Simulation summary

PBEsol run on Ir4 Ni1 in R3̄m, -1% biaxial strain in the (0001) plane finished: mean density of states in a window of roughly ±0.2 eV centred on EF = 1.167 states/eV per atom, elastic strain energy = 6.830 meV per atom, mean in-plane stress (negative in compression) = -8.315 GPa
HSE06 run on Ba1 Si2 Sr1 Zn2 in P3̄m1 finished: Voigt–Reuss–Hill shear modulus = 39.84 GPa, modulus of elasticity (Hill average) = 94.16 GPa, elastic stiffness c11 = 121.2 GPa, elastic stiffness c12 = 19.12 GPa, elastic stiffness c13 = 24.57 GPa, elastic stiffness c33 = 74.16 GPa